Compound & Space group & System & Functional & Mean lattice thermal conductivity at 300 K by the Boltzmann equation in a learned potential [W/(m K)] & Lattice thermal conductivity in its best direction at 300 K by the Boltzmann equation in a learned potential [W/(m K)] & Lattice thermal conductivity in its worst direction at 300 K by the Boltzmann equation in a learned potential [W/(m K)] & Ratio of the best direction's lattice thermal conductivity to the worst's at 300 K by the Boltzmann equation in a learned potential & Mean lattice thermal conductivity with one isotope of each element at 300 K by the Boltzmann equation in a learned potential [W/(m K)] & Mean width of the phonons, as a share of their frequency, at 300 K by the Boltzmann equation in a learned potential [%] \\
\hline
Sr2PrAs2Br & P-3m1 & temperature: 300 & Boltzmann equation in PET-OMat, on a structure that the potential relaxed and DFT didn't & 1.34 & 1.74 & 0.55 & 3.15 & 1.34 & 2.71 \\
CsCuSiTe3 & P213 & temperature: 300 & Boltzmann equation in PET-MAD, on a structure that the potential relaxed and DFT didn't & 0.26 & 0.26 & 0.26 & 1.00 & 0.26 & 3.87 \\